DFT results

At the r2SCAN0 level, orpiment (arsenic(III) sulfide) (P2_1/c, #14) (ε_biax = +1% in the (010) plane) shows a calculated band-gap energy of 3.65 eV. In the lab, unstrained As2S3 (monoclinic, P21/c) shows a band gap of 2.5 eV. At the HSE06 hybrid DFT level, W2CoIrSi2 (R-3m, #166) (with the lattice vectors of W2CoNiSi2) shows a calculated band-gap energy of 0.00 eV. According to TPSSh, Cu4Zn2SnGeSe8 (C2, #5) (under 1 GPa pressure) has a calculated band-gap energy of 0.76 eV. At the PBEsol+DMFT level, CaFeRhP2 (F222) (I-4m2 order) shows a calculated band-gap energy of 0.00 eV. According to HISS, Ti2Ni4ZnAl (P-3m1, #164) has a calculated band-gap energy of 0.00 eV. According to evGW0@r2SCAN, Sn3ZrS4Se4 (P2/m) has a calculated band-gap energy of 1.06 eV. At the HSE06+D3(BJ) level, VS3 (P-1) (remark: doubtful) shows a calculated band-gap energy of 1.47 eV. At the r2SCAN meta-GGA level, Sn4PbSe5 (I4/m, #87) (remark: doubtful: the cell's symmetry or starting geometry may have kept it from a lower structure) shows a calculated band-gap energy of 0.00 eV. According to HSE06 hybrid DFT, Hf3AlC (Cmcm, #63) has a calculated band-gap energy of 0.00 eV. According to r2SCAN meta-GGA, Ge3Si3C4 (R3m) (at 1 GPa) has a calculated band-gap energy of 0.00 eV. At the HSE06 hybrid DFT level, Ba2CuAsBi (Cmc21) shows a calculated band-gap energy of 0.00 eV. According to SOGGA, Fe8Pt (I4/mmm) (spins ferromagnetic) has a calculated band-gap energy of 0.00 eV. According to mBEEF, Cs2AsGeH (P2_1/m, #11) has a calculated band-gap energy of 0.83 eV. According to HSE06 hybrid DFT, Co4Ge (C2/c, #15) (nonmagnetic calculation) has a calculated band-gap energy of 0.00 eV. According to r2SCAN meta-GGA, CuNbO3 (P2_1/c, #14) (ε_biax = +1.6% in the (100) plane) has a calculated band-gap energy of 0.75 eV. In the lab, unstrained CuNbO3 (phase not stated) shows a band gap of 2.0 eV (approximate). According to HSE06 hybrid DFT, H4NiNBr3 (P6_3, #173) has a calculated band-gap energy of 3.36 eV. According to r2SCAN meta-GGA, ZrNbAg12Sb2 (I4/mmm, #139) has a calculated band-gap energy of 0.00 eV. At the DFT-LDA level, SrCa2N2 (P-3m1, #164) shows a calculated band-gap energy of 1.57 eV. According to r2SCAN+D3(BJ)-ATM+SOC, ordered Hf0.75Zr0.25Ru (C2/m, #12) has a calculated band-gap energy of 0.00 eV. According to HSE06 hybrid DFT, tungsten diselenide (P-6m2, #187) has a calculated band-gap energy of 1.59 eV. In experiments on WSe2 (P63/mmc), the band gap is 1.2 eV (n-type). According to vdW-DF-cx, Mg6Pd2AlGa (Pmm2) (+1% uniaxial strain along [010], other dimensions held) has a calculated band-gap energy of 0.00 eV. According to PBEsol+D3, C6N6O3 (P2_1, #4) has a calculated band-gap energy of 2.74 eV. At the DFT-LDA level, HfRh3B (Pm-3m) shows a calculated band-gap energy of 0.00 eV. At the HSE06 hybrid DFT level, MgHg2Zn3S6 (Pmm2, #25) (under 2 GPa pressure) shows a calculated band-gap energy of 2.08 eV.